* NbSn3S8 [P2/m]: DFT (LDA) mean density of states in a window of roughly ±0.4 eV centred on EF 0.226 states/eV per atom
* ordered Mn2Ga0.5Al0.5 [Cmmm], (100) surface plane, film thickness 5.8 Å: DFT-HSE06 (remark: doubtful) electron spin polarization in an energy window around EF 13.64 %
* TiCu2Sb [P4/mmm], Ge substituting for Sb, 1 in 8: DFT-r2SCAN mean density of states in a window of roughly ±0.4 eV centred on EF 0.453 states/eV per atom
* ZrWMo2S8 [P3m1], Bi dopant on a Zr site, 1 out of 4: DFT-HSE06 (remark: doubtful: it includes the strain energy of another functional's geometry) ΔE_sub 6.15 eV
* ordered GeS0.5Se0.5 [Pmc21], sheet, 3L: SCAN electron band mass 1.69 mₑ
* ordered In0.5Al0.5Cl3 [C2]: MACE-MPA-0+D3(BJ) (machine-learned potential) Hill-averaged shear modulus GH 9.92 GPa, aggregate Young's modulus Y (VRH) 25.04 GPa, isotropic Poisson ratio (VRH) 0.262
* Sr7Ca3 [P-1]: PET-MAD-S 1.6 (machine-learned potential) lowest optical phonon frequency at Γ (imaginary shown as negative) 55.94 cm^-1
* K3TaSeTe3 [R3m]: DFT-r2SCAN lattice parameter along the a axis 12.21 Å, lattice constant c 7.080 Å
* LaHf2Ir2 [I4/mmm], (100) surface plane, film thickness 8.9 Å: DFT-HSE06 mean density of states in a window of roughly ±0.2 eV centred on EF 0.971 states/eV per atom
* Ti3MoSi4 [Cmc21], neutral Ti-on-Mo antisite defect, 32-atom cell, chemical potentials of the pure elements: vdW-DF-C09 (remark: doubtful: it includes the strain energy of another functional's geometry) defect formation energy -1.20 eV
* Pt5Ni4Cu [P4/mmm]: DFT (LDA) magnetic moment 0.33 Bohr magnetons per atom
* Zr2TiCu [P4/mmm], (110) surface plane, film thickness 4.3 Å: DFT-HSE06 mean density of states in a window of roughly ±0.2 eV centred on EF 0.713 states/eV per atom
* Ca2RuZn3 [R-3m], La dopant on a Ca site, 1 out of 8: DFT-PBEsol ΔE_sub -0.07 eV
* SrAu8Ag3 [Cm], Zn substituting for Ag (next to 3 Ag, 12 Au and 1 Sr), 1 in 9: DFT-r2SCAN ΔE_sub 0.21 eV
* high-temperature BaSiO3, Cr dopant on a Si site, 1 out of 8: r2SCAN+rVV10 ΔE_sub 3.27 eV
* PdSe2 [Pbca], Lu dopant on a Pd site, 1 out of 8: r2SCAN-L (remark: doubtful: it includes the strain energy of another functional's geometry) ΔE_sub -2.71 eV